Computed values

Within transition-state theory on rev-vdW-DF2//r2SCAN+rVV10, C6H6 adsorbed on Mo (110), bare (1.12 nm² surface unit cell, gas-phase pressure of 10 Pa) (remark: this method missed its lab check on desorption) is found to have a log10 of the fractional coverage of physisorbed or chemisorbed intact molecules in equilibrium with the gas at 250 °C, not counting reactions of 0.0.
Within HSE06 ΔSCF on r2SCAN geometries, an O atom (of a hydroxyl; neighbours Ga at 1.84 Å (which has 4 O), Zn at 1.93 Å (4 O); H at 1.039 Å; 1.04 Å from the defect) at interstitial H (charge -1; as a hydroxyl; nearest metals Ga at 2.2 Å, Zn at 2.2 Å, Ga at 2.5 Å, Zn at 2.6 Å and In at 3.1 Å) in amorphous In-Ga-Zn-O (In:Ga:Zn = 4:2:3) (remark: a learned potential made the glass; metals trap two of the electrons, and in HSE06 such forms are almost never as stable as charge +1; includes a lasting rearrangement of the glass; without the cell's charged background, about 0.2 eV higher per unit of positive charge) is found to have an O 1s core-level shift (CLS) from the mean O binding energy in the pristine film of 0.51 eV.
The reaction O-H* + RuO4 → O-RuO3(OH)* on dehydrated amorphous SiO2 with 1.4 free OH groups per nm² and strained, exposed Si atoms (1.45 nm² surface unit cell, gas-phase pressure of 10 Pa) was studied in transition-state theory on r2SCAN+rVV10 (remark: this method missed its lab check on sticking probabilities; one patch of a glass that a learned potential made; the slab has a lower form; with estimated vibrations), where its log10 of the prefactor of the reaction from the adsorbed state in s⁻¹ at 250 °C equals 12.9 and its log k (base 10, k in s⁻¹) for the surface reaction from the adsorbed state at 250 °C equals -1.5.
Within rev-vdW-DF2, Pt(CH3) adsorbed on the Pt (111) facet (remark: this method missed its lab check) is found to have an energy of formation from Pt(s), CH4(g) and H2(g) of 1.12 eV.